Calculated properties

AlY4S3 in Cmmm, O_S defect (site 2 of 2), on 1 of 12 sublattice sites by r2SCAN -> ΔE_sub -0.63 eV
Au2Ag4Pd3Mn2 in C2/m by WC -> average DOS within approximately ±0.4 eV of the Fermi level 0.374 states/eV per atom, spin polarization near the Fermi level -25.76 %, maximum local spin moment 4.137 μ_B
Co2IrW in Cmcm by optB88-vdW (remark: doubtful: it includes the strain energy of another functional's geometry) -> E_form -0.22 eV atom⁻¹
Ag4ZnCdSi2S4Se4 in P1 by MACE-MPA-0 (machine-learned potential) -> E_form -0.41 eV atom⁻¹
delta-AuSn in P63/mmc by M06-SX -> average DOS within approximately ±0.4 eV of the Fermi level 0.286 states/eV per atom
Fe5Ge3 in Im-3m by mBEEF -> average DOS within approximately ±0.4 eV of the Fermi level 0.779 states/eV per atom, spin polarization near the Fermi level -45.87 %, maximum local spin moment 2.574 μ_B; vs expt.: Fe5Ge3 (B8_2, P63/mmc): ordered moment 2.4 μB (for Fe, 0 K, 2c site)
MoSSe in R3m, two-dimensional structure, 4-layer by r2SCAN+D3(BJ) -> computed lowest direct band-gap energy E_dir 1.503 eV
L21 AlCo2Ta, Y_Ta defect, on 1 of 8 sublattice sites by PBEsol -> a-axis lattice constant 5.920 Å, mean distance between the dopant and its 8 nearest neighbours 2.679 Å, ΔV/V (per-atom volumes) 1.604 %